Computed values

Q: What does r2SCAN give for ZrCrAu8 [#83] (fixed ZrTiAu8 cell)?
A: The average DOS within approximately ±0.2 eV of the Fermi level is 0.391 states/eV per atom and the maximum local spin moment is 3.857 Bohr magnetons.

Q: What does PET-MAD-S 1.6 (machine-learned potential) give for Cs3NaS [#221]?
A: The B0 is 8 GPa.

Q: What does LDA give for Nb3Si5As [C2] (on the lattice of Nb3Ge5As)?
A: The average DOS within approximately ±0.2 eV of the Fermi level is 0.338 states/eV per atom.

Task: estimate the WC result for Pb2TiSiO6 [P4/mmm] (remark: doubtful).
Answer: me* 0.59 m_0